Simulation summary

HfCa2O4 [Pbam, no. 55], pair: Ca Hf / PET-MAD scaled to r2SCAN, in a cluster expansion on structures that the potential relaxed and DFT didn't / share of antisites at 1000 K by a learned potential's cluster expansion, scaled to DFT 0.0 % / ordering energy by a learned potential's cluster expansion, scaled to DFT 136 meV per atom
ordered Sn0.25Ge0.75 [P-4m2, no. 115] / PET-MAD, in a cluster expansion on structures that the potential relaxed and DFT didn't (remark: from a poor fit and not scaled to DFT) / share of antisites at 1000 K by a learned potential's cluster expansion, scaled to DFT 75 % / ordering energy by a learned potential's cluster expansion, scaled to DFT 14 meV per atom
MnNi6Zn [P4/mmm], pair: Mn Zn / PET-OMATPES, in a cluster expansion on structures that the potential relaxed and DFT didn't (remark: not scaled to DFT) / share of antisites at 1000 K by a learned potential's cluster expansion, scaled to DFT 50 % / ordering energy by a learned potential's cluster expansion, scaled to DFT -4 meV per atom
Mn3TaHf2 [P63/mmc, no. 194], pair: Mn Ta / PET-OMATPES, in a cluster expansion on structures that the potential relaxed and DFT didn't (remark: not scaled to DFT) / share of antisites at 1000 K by a learned potential's cluster expansion, scaled to DFT 75 % / ordering energy by a learned potential's cluster expansion, scaled to DFT 15 meV per atom
Co3FeB4 [Pm, no. 6], pair: Co Fe / PET-OMATPES, in a cluster expansion on structures that the potential relaxed and DFT didn't (remark: not scaled to DFT) / share of antisites at 1000 K by a learned potential's cluster expansion, scaled to DFT 75 % / ordering energy by a learned potential's cluster expansion, scaled to DFT 1 meV per atom